Computed values

CsAgICl (Cmc2_1) by r2SCAN meta-GGA => formation energy -1.2 eV/atom